Simulation summary

## Al-doped antipolar orthorhombic Pbca Hf0.5Zr0.5O2 with 12.5% Al on the cation sites and 3.12% charge-compensating O vacancies on the O sites, coherent with the (111) plane of the polar phase at -2% biaxial strain, in its own most stable orientation, one SQS supercell (Hf14Zr14Al4O62)
r2SCAN+rVV10 results
effective coordination number of Al: 5.2
mean bond length of Al: 1.914 Å
effective coordination number of Hf: 6.4
mean bond length of Hf: 2.105 Å
effective coordination number of Zr: 6.7
mean bond length of Zr: 2.131 Å

## layered hexagonal (held flat) AlN with Hf on 6.25% of the cation sites and compensating vacancies on 2.08% of the cation sites, clamped to the wurtzite phase's (0001) plane at -1% biaxial strain, one quasi-random Al44Hf3N48 cell
r2SCAN+rVV10 results
effective coordination number of Al: 3.3
mean bond length of Al: 1.805 Å
effective coordination number of Hf: 4.3
mean bond length of Hf: 2.000 Å
effective coordination number of N: 3.3
mean bond length of N: 1.813 Å

## Ca+Ge co-substituted AlN in the zinc blende structure (cation site fractions: Ca 16.7%, Ge 16.7%), cell and ions relaxed to zero stress, single Al32Ca8Ge8N48 SQS cell
r2SCAN+rVV10 results
effective coordination number of Al: 3.9
mean bond length of Al: 1.900 Å
effective coordination number of Ge: 3.9
mean bond length of Ge: 1.888 Å
effective coordination number of Ca: 4.0
mean bond length of Ca: 2.243 Å

## tetragonal (P42/nmc) Hf0.25Zr0.75O2 with Al on 6.25% of the cation sites and compensating vacancies on 1.56% of the O sites, stress-free, one quasi-random Zr23Hf7Al2O63 cell
r2SCAN+rVV10 results
effective coordination number of Al: 4.0
mean bond length of Al: 1.824 Å
effective coordination number of Zr: 6.5
mean bond length of Zr: 2.144 Å
effective coordination number of Hf: 6.3
mean bond length of Hf: 2.119 Å

## AlN:Ca,Ti (16.7 and 16.7 cat%, respectively), layered hexagonal structure with the layers fixed flat, epitaxially strained to the (0001) plane of the wurtzite phase at +3% biaxial strain, single Al32Ca8Ti8N48 SQS
r2SCAN+rVV10 results
effective coordination number of Al: 4.0
mean bond length of Al: 1.919 Å
effective coordination number of Ca: 4.8
mean bond length of Ca: 2.221 Å
effective coordination number of Ti: 4.2
mean bond length of Ti: 1.956 Å

## zinc blende Al0.75Sc0.25N with compensating cation and N vacancies on 2.08% and 2.08% of their respective sites, cell and ions relaxed to zero stress, single Al35Sc12N47 SQS cell
r2SCAN+rVV10 results
effective coordination number of Al: 3.9
mean bond length of Al: 1.898 Å
effective coordination number of Sc: 3.9
mean bond length of Sc: 2.070 Å
effective coordination number of N: 3.8
mean bond length of N: 1.927 Å

## zinc blende AlN with Fe on 4.17% of the cation sites, stress-free, one quasi-random Al46Fe2N48 cell
r2SCAN+rVV10 results
effective coordination number of Al: 4.0
mean bond length of Al: 1.890 Å
effective coordination number of Fe: 4.0
mean bond length of Fe: 1.956 Å
effective coordination number of N: 4.0
mean bond length of N: 1.893 Å

## Li+Si co-substituted AlN in the zinc blende structure (cation site fractions: Li 2.08%, Si 4.17%), cell and ions relaxed to zero stress, single Al45Si2LiN48 SQS cell
r2SCAN+rVV10 results
effective coordination number of Al: 4.0
mean bond length of Al: 1.887 Å
effective coordination number of Li: 4.0
mean bond length of Li: 2.022 Å
effective coordination number of Si: 4.0
mean bond length of Si: 1.776 Å

## rocksalt-structured AlN with 8.33% of its cation sites taken by Be and 8.33% by Ti, cell and ions relaxed to zero stress, single Al40Be4Ti4N48 SQS cell
r2SCAN+rVV10 results
effective coordination number of Al: 6.0
mean bond length of Al: 2.017 Å
effective coordination number of Ti: 5.7
mean bond length of Ti: 2.033 Å
effective coordination number of Be: 3.3
mean bond length of Be: 1.810 Å

## zb AlN with 8.33% anion substitution by As, supercell of Al48N44As4, σij = 0 for all components
r2SCAN+rVV10 results
effective coordination number of Al: 3.8
mean bond length of Al: 1.915 Å
effective coordination number of N: 4.0
mean bond length of N: 1.907 Å
effective coordination number of As: 4.0
mean bond length of As: 2.294 Å

## zinc blende AlN with Sr on 8.33% of the cation sites and Sn on 8.33% of the cation sites, stress-free, one quasi-random Al40Sr4Sn4N48 cell
r2SCAN+rVV10 results
effective coordination number of Al: 3.9
mean bond length of Al: 1.905 Å
effective coordination number of Sn: 4.0
mean bond length of Sn: 2.062 Å
effective coordination number of Sr: 4.0
mean bond length of Sr: 2.371 Å

## Y-doped layered hexagonal AlN (33.3% of cation sites, layers held flat), epitaxially strained to the (0001) plane of the wurtzite phase at +3% biaxial strain, single Al32Y16N48 SQS
r2SCAN+rVV10 results
effective coordination number of Al: 3.7
mean bond length of Al: 1.924 Å
effective coordination number of Y: 4.5
mean bond length of Y: 2.228 Å
effective coordination number of N: 3.4
mean bond length of N: 1.977 Å